{"compound": "gas-phase dissociative electron attachment e⁻ + MoCp2Br → MoCp2⁻ + Br", "method": "r2SCAN-D4//ωB97X-D3(BJ)", "remark": "not checked against measurements", "thermochemical threshold energy at 0 K [eV]": 2.52}
{"compound": "OH⁻-induced Si–H bond rupture in Si(SiH3)(OH)2-H (a molecular model of silicon) in aqueous media", "system": "microsolvated by 3 extra waters, 1 mol/L etchant, associative route", "method": "B3LYP-D4/C-PCM", "remark": "this method missed its lab check", "Gibbs energy rise at 25 °C (between the two points that set ωB97M-V's barrier) [kJ/mol]": 57.4}
{"compound": "Hf0.5Zr0.5O2:Ce (Pca2₁, Ce on 6.25% of cation sites)", "system": "(111) film, -1% biaxial strain, Hf15Zr15Ce2O64 SQS cell, single domain, axis 1 = long axis, axis 3 ∥ P (fluorite reference)", "method": "r2SCAN+rVV10", "remark": "not checked against measurements", "elastic constant C44 [GPa]": 91, "elastic constant C55 [GPa]": 94, "elastic constant C66 [GPa]": 131}
{"compound": "a-In–Ga–Zn–O with cation ratio In:Ga:Zn = 1:3:6", "system": "O atom (bonded to 2 Ga and 2 Zn; 3.26 Å from the defect) at interstitial H (charge -1; as a hydroxyl; nearest metals Ga at 2.3 Å, Zn at 2.4 Å, Zn at 2.7 Å, Zn at 2.8 Å and In at 3.0 Å)", "method": "HSE06 on r2SCAN geometries", "remark": "such values missed their lab check; a learned potential made the glass; metals trap two of the electrons, and in HSE06 such forms are almost never as stable as charge +1", "quadrupole coupling C_Q of ¹⁷O [MHz]": -2.74}
{"compound": "interstitial oxygen in amorphous indium zinc oxide (In:Zn = 1:5)", "system": "at a site where it rests at charge 0 as a peroxide ion, with O bonded to In at 2.16 Å, In at 2.21 Å, and O bonded to Zn at 1.97 Å, Zn at 2.00 Å, Fermi level at the conduction band minimum, against ½O2", "method": "HISS", "remark": "a learned potential made the glass; not checked against measurements, and a related check on crystals missed; one site in one model", "formation energy (charge 0) [eV]": 0.48, "formation energy (charge -2) [eV]": -1.92}
{"compound": "TiSi2", "space_group": "Fddd, #70", "system": "C54 structure, axes b < a < c, in compression along [010], other stresses relaxed", "method": "PBEsol", "remark": "past the first instability in r2SCAN", "true compressive stress (at 14% compressive strain) [GPa]": 53.8, "true compressive stress (at 14.6% compressive strain) [GPa]": 54.4, "true compressive stress (at 15.3% compressive strain) [GPa]": 54.3, "true compressive stress (at 16% compressive strain) [GPa]": 52.1}
{"compound": "4H-SiC", "space_group": "P63mc", "system": "B on C's site next to Cl on C's site, 4H polytype, charge +2, Cs symmetry, local vibrational mode: the only one, mainly a stretch of Si-B", "method": "r2SCAN", "remark": "may lie within the host's longitudinal optical band", "harmonic wavenumber [cm-1]": 991, "harmonic wavenumber (¹⁰B in place of ¹¹B at the defect's B) [cm-1]": 1023, "harmonic wavenumber (³⁰Si in place of ²⁸Si at a Si 1.85 Å from the defect's B) [cm-1]": 987}
{"compound": "a-In–Ga–Zn–O with cation ratio In:Ga:Zn = 5:1:3", "system": "O atom (bonded to 3 In and 1 Zn; 2.75 Å from the defect) (the lower in shift of 2 such) at an O vacancy holding one H (charge -1; as H on metal; the missing O was bonded to 2 In, 1 Ga and 1 Zn; nearest metals In at 1.8 Å, In at 1.9 Å, In at 2.7 Å, In at 3.3 Å and Ga at 3.6 Å)", "method": "r2SCAN", "remark": "not checked against measurements; a learned potential made the glass; it may ionize in a larger cell; metals trap two of the electrons, and in HSE06 such forms are almost never as stable as charge +1; without the cell's charged background, about 0.2 eV higher per unit of positive charge; with the core hole its sign may differ", "initial-state O 1s binding-energy shift (relative to its element's mean in the defect-free film) [eV]": 0.18, "initial-state O 1s binding-energy shift (relative to the same atom without the defect) [eV]": 0.19}
{"compound": "a-In–Ga–Zn–O with cation ratio In:Ga:Zn = 2:1:2", "system": "H atom (neighbours In at 1.88 Å (which has 5 O), In at 1.89 Å (4 O); nearest O at 2.45 and 2.60 Å) at an O vacancy holding one H (charge -1; as H on metal; the missing O was bonded to 3 In and 1 Ga; nearest metals Ga at 1.6 Å, In at 2.2 Å, In at 2.4 Å, In at 2.5 Å and Ga at 3.4 Å)", "method": "HSE06 on r2SCAN geometries", "remark": "such values missed their lab check, which had only other elements; a learned potential made the glass; the structure isn't a minimum in HSE06; it may ionize in a larger cell; metals trap two of the electrons, and in HSE06 such forms are almost never as stable as charge +1", "quadrupole coupling C_Q of ²H [MHz]": 0.076, "field-gradient asymmetry η": 0.12}
{"compound": "monoclinic HfO2", "space_group": "P21/c, #14", "system": "Fe_i defect, defect charge +3, spin moment 3 μB, concentration 1·10²⁰ cm⁻³, RTA solution at T = 300 K, neglecting scattering by free electrons and holes", "method": "r2SCAN + T-matrix and Boltzmann transport", "remark": "this method missed its lab check on dopants that give free carriers; the defect's scattering is probably a little low; leaves out scattering by the defect's spin or reorientation; the host's anharmonic force constants fit less well than usual", "phonon frequency (below which 50% of the heat is carried) [THz]": 2.1, "phonon mean free path (below which 50% of the heat is carried) [nm]": 38}
{"compound": "dissociation of adsorbed Al(N(CH3)2)2(Cp) into adsorbed Al(N(CH3)2)2 and adsorbed Cp on Al/Ir-terminated IrAl(110)", "method": "RPBE//rev-vdW-DF2", "remark": "the barrier may be too low, as DFT didn't follow the whole path", "activation barrier from the adsorbed reactant [eV]": 0.43, "energy of the transition state relative to the gas-phase reactant [eV]": -0.85}
{"compound": "TiN(100) clean surface", "system": "reaction MoO2Cl2 → MoO2Cl* + Cl* (dissociative adsorption), surface cell area 1.16 nm²", "method": "transition-state theory on r2SCAN+rVV10", "remark": "this method missed its lab check on barriers", "log10 of the rate constant of crossing the barrier in s⁻¹ (from the adsorbed state, 100 °C)": 0.8, "log10 of the rate constant of crossing the barrier in s⁻¹ (from the adsorbed state, 200 °C)": 3.3, "log10 of the rate constant of crossing the barrier in s⁻¹ (from the adsorbed state, 300 °C)": 4.9, "log10 of the rate constant of crossing the barrier in s⁻¹ (from the adsorbed state, 400 °C)": 6.0}
{"compound": "one Y atom on a free-standing trigonal-prismatic (1H) TaS2 monolayer lacking one S atom in the upper face and the S atom directly beneath it", "system": "at the transition state for crossing the sheet", "method": "rev-vdW-DF2", "deformation energy of the sheet [eV]": 2.85}
{"compound": "rocksalt-structured Al0.83Sc0.17N with substitutional Ga at a cation fraction of 33.3%", "system": "relaxed lattice parameters and positions (zero stress), one Al24Ga16Sc8N48 SQS, no configurational averaging", "method": "r2SCAN+rVV10", "lattice constant a [Å]": 4.183}
{"compound": "fully strained (unrelaxed in-plane) epitaxial Ir layer on Rh(100)", "method": "r2SCAN+rVV10", "biaxial misfit strain (positive if stretched) (against its own fcc (100)) [%]": -1.2}
{"compound": "adsorbate-free W(110) against non-crystalline Si3N4 with 4.3 NH2 and 4.3 NH per square nanometre", "system": "initial uptake of MoCl5 after the inhibitor isopropanol (100 Pa; a layer with a one-molecule gap in each cell wherever it stays), at 10 Pa precursor", "method": "transition-state theory on rev-vdW-DF2//r2SCAN+rVV10 (no better than guessing on published processes)", "remark": "this method missed its lab check on sticking probabilities; first steps on ideal surfaces, not a film's selectivity; one patch of a glass that a learned potential made; the slab has a lower form; this approach missed its lab check on selectivity; uptake on Si3N4 is rough; uptake on W(110) is rough", "log10 of the uptake rate on W(110) over that on Si3N4 (250 °C)": 0.0, "log10 of the uptake rate on W(110) over that on Si3N4 (400 °C)": 0.5}
{"compound": "homonuclear pair of neutral vanadium atoms in isolation", "system": "energies in the center-of-mass system, collision at zero impact parameter, lowest state found", "method": "scalar-relativistic r2SCAN", "remark": "not checked against measurements; r2SCAN's free V atom has a configuration that isn't the lowest in CCSD(T)", "distance of closest approach (at 1 eV) [Å]": 1.419, "distance of closest approach (at 3 eV) [Å]": 1.361, "distance of closest approach (at 10 eV) [Å]": 1.247, "distance of closest approach (at 30 eV) [Å]": 1.089, "distance of closest approach (at 100 eV) [Å]": 0.878}
{"compound": "InGaZnO4 (R3m) with Ti on 11.1% of the In sites (1.4×10²¹ cm⁻³)", "system": "crystal with Ga and Zn in separate layers, periodic array of neutral dopants, at the undoped r2SCAN lattice, no spin-orbit coupling", "method": "HSE06 on r2SCAN geometries", "remark": "not checked against measurements", "calculated mean energy of the majority-spin impurity band in the gap (above the valence band edge) [eV]": 2.93, "calculated bottom of the majority-spin impurity band in the gap (above the valence band edge) [eV]": 2.86, "calculated top of the majority-spin impurity band in the gap (above the valence band edge) [eV]": 2.95, "filling of the majority-spin impurity band in the gap [%]": 100, "share on Ti of the majority-spin impurity band in the gap [%]": 87, "share on Ti's neighbors of the majority-spin impurity band in the gap [%]": 5}
{"compound": "dissociation of adsorbed CH2C(O)CHCO into adsorbed CHC(O)CHCO and H on Co(0001)", "method": "harmonic transition-state theory on optB88-vdW//rev-vdW-DF2", "remark": "the same calculation in rev-vdW-DF2 missed its lab check on barriers", "log10 of the forward rate constant in s⁻¹ (200 °C)": 5.5, "log10 of the forward rate constant in s⁻¹ (300 °C)": 6.9, "log10 of the forward rate constant in s⁻¹ (400 °C)": 7.9, "log10 of the backward rate constant in s⁻¹ (300 °C, per site at unit coverages)": 9.1}
{"compound": "diffusion of the interstitial H along the Σ3 (112)[1-10] symmetric tilt grain boundary in CsCl-type NiAl", "method": "r2SCAN", "remark": "not checked against measurements", "migration barrier (along [1-10]) [eV]": 0.78, "migration barrier (along [11-1]) [eV]": 0.80, "migration barrier in the easiest direction minus the bulk's [eV]": 0.22, "migration barrier in the easiest direction minus the bulk's, plus the segregation energy [eV]": -0.13}
{"compound": "hydroxylated α-Al2O3(0001) surface with 15.3 bridging OH groups per nm²", "system": "B atom (bonded to 3 Cl, and to O of the surface) of intact adsorbed BCl3, θ = 0.73 nm⁻²", "method": "HSE06 ΔSCF on r2SCAN+rVV10 geometries", "remark": "its lab check passed, but had no case like this; a bond of the surface opens", "core-level B 1s binding energy (from the vacuum level of the adsorbate-free surface, calibrated to one measured line) [eV]": 197.31}
{"compound": "cleavage of hydrogen from surface-bound AlHI2, with AlI2 and H both staying adsorbed, on Al3Ta(110) terminated by aluminum", "method": "r2SCAN+rVV10//rev-vdW-DF2", "remark": "the same calculation in rev-vdW-DF2 missed its lab check; the top lies below the separated reactants or products", "activation barrier from the adsorbed reactant [eV]": 0.62, "energy of the transition state relative to the gas-phase reactant [eV]": -2.11}
{"compound": "gaseous HfCl(NMe2)3", "system": "name: chlorotris(dimethylamido)hafnium", "method": "ωB97M-V//ωB97X-D3(BJ)", "remark": "not checked against measurements; the ion is at best metastable; a dipole-bound anion wouldn't show in this basis", "adiabatic electron affinity [eV]": -0.43}
{"compound": "wurtzite AlN", "space_group": "P63mc", "system": "Ge on N's site, net spin 0 μB at charge +5 and 1 μB at charge +4", "method": "HSE06", "remark": "one charge is never the lowest (negative U); an unsure charge correction; one vibration describes it poorly; such values missed their lab check", "Huang Rhys factor (charge +5, from the geometry of charge +4)": 57, "effective phonon energy (charge +5, along the +5/+4 configuration coordinate) [meV]": 30, "Huang Rhys factor (charge +4, from the geometry of charge +5)": 67, "effective phonon energy (charge +4, along the +5/+4 configuration coordinate) [meV]": 18}
{"compound": "pair of neutral B and Xe atoms in vacuum", "system": "lowest-energy state found, with respect to the isolated atoms", "method": "scalar-relativistic LDA", "remark": "not checked against measurements", "interaction energy (1.6 Å apart) [eV]": 5.725, "interaction energy (1.8 Å apart) [eV]": 2.431, "interaction energy (2 Å apart) [eV]": 0.918, "interaction energy (2.2 Å apart) [eV]": 0.213, "interaction energy (2.4 Å apart) [eV]": -0.103, "interaction energy (2.6 Å apart) [eV]": -0.224}
{"compound": "InSb", "space_group": "F-43m, #216", "system": "tensile loading in the [111] direction, uniaxial stress state", "method": "r2SCAN", "stiffness of the softest long-wavelength acoustic wave (at 15% tensile strain) [GPa]": 8.5}
{"compound": "polar orthorhombic (Pca21) Hf0.5Zr0.5O2 with La on 6.25% of the cation sites, Ti on 3.12% of the cation sites and compensating vacancies on 1.56% of the O sites", "system": "stress-free, one quasi-random Zr15Hf14La2TiO63 cell", "method": "HSE06", "remark": "not checked against measurements", "lattice constant a [Å]": 5.287, "lattice constant b [Å]": 5.069, "lattice constant c [Å]": 5.112}
{"compound": "Mg2Ni3Si Laves phase", "system": "r2SCAN lattice parameters and atomic positions", "method": "HSE06 + Boltzmann transport with a constant mean free path", "remark": "not checked against measurements", "transverse orbital magnetoresistance Δρ/ρ (averaged over three axes, with field times mean free path at 100 T nm) [%]": 2.0, "transverse orbital magnetoresistance Δρ/ρ (averaged over three axes, with field times mean free path at 1000 T nm) [%]": 69, "longitudinal orbital magnetoresistance Δρ/ρ (averaged over three axes, with field times mean free path at 100 T nm) [%]": 1.2, "longitudinal orbital magnetoresistance Δρ/ρ (averaged over three axes, with field times mean free path at 1000 T nm) [%]": 38}
{"compound": "InGaZnO4 (amorphous, low density, 4.75 g/cm³)", "system": "O atom (bonded to 4 Zn; 3.66 Å from the defect) at interstitial H (charge -1; as a hydroxyl; nearest metals Zn at 2.3 Å, Ga at 2.3 Å, In at 2.6 Å, In at 2.8 Å and In at 2.8 Å)", "method": "r2SCAN", "remark": "not checked against measurements; a learned potential made the glass; it may ionize in a larger cell; metals trap two of the electrons, and in HSE06 such forms are almost never as stable as charge +1; includes a lasting rearrangement of the glass; without the cell's charged background, about 0.2 eV higher per unit of positive charge; with the core hole its sign may differ", "initial-state O 1s binding-energy shift (relative to its element's mean in the defect-free film) [eV]": -0.05, "initial-state O 1s binding-energy shift (relative to the same atom without the defect) [eV]": 0.01}
{"compound": "ZnO", "system": "Bi_Zn defect, +1 charge state, 1 × 10²⁰ defects per cm³, excluding scattering by free carriers, isotropic average", "method": "HSE06 (partly with r2SCAN force constants) + T-matrix and Boltzmann transport", "remark": "the same calculation in r2SCAN missed its lab check on dopants that give free carriers; the defect's scattering is probably a little low", "lattice thermal conductivity at 300 K (free paths limited by boundaries to 20 nm) [W/(m K)]": 8.78, "lattice thermal conductivity at 300 K (free paths limited by boundaries to 100 nm) [W/(m K)]": 14.5, "lattice thermal conductivity at 300 K (free paths limited by boundaries to 1000 nm) [W/(m K)]": 19.4}
{"compound": "interstitial hydrogen just below the scandium-terminated (010) surface of ScSi", "system": "axes c < a < b, 1.7 H atoms/nm², most stable site up to 2.15 Å deep", "method": "rev-vdW-DF2", "largest displacement of a host atom [Å]": 0.10, "strain energy of the host lattice [eV]": 0.08}
{"compound": "fluorinated (-111) surface of monoclinic HfO2 with 18.3 F atoms per nm²", "system": "reaction Hf(Me2amd)* + F* + H(Me2amd)(g) → Hf(Me2amd)2* + HF(g) (Me2amd = N,N'-dimethylacetamidinate) at a top Hf atom (originally bonded to already come out onto the surface, 6.3 Å from its site, and has 6 F), reconstructed surface, 1.31 nm² cell", "method": "rev-vdW-DF2//r2SCAN+rVV10", "remark": "not checked against measurements; includes a rearrangement of the surface; the surface has many rebuilt forms, and lower ones may exist; the surface is metastable, as it has a lower form", "reaction energy of the ligand's uptake [eV]": -0.63}